According to RPBE, Al at the Σ3 symmetric tilt boundary with (111) boundary plane and [1-10] tilt axis in fcc Ir (A = 0.77 nm² per solute) (remark: the same calculation in r2SCAN missed its lab check) has an impurity segregation energy from substitutional solution in bulk iridium, energetically most favourable site (negative if bound) of -0.14 eV.
According to rev-vdW-DF2, loss of one I atom from adsorbed SiFI2 to the surface, forming SiFI* and I*, on Si-terminated Mo3Si(110) (remark: not checked against measurements) has a ΔrE for separately adsorbed species of 0.14 eV.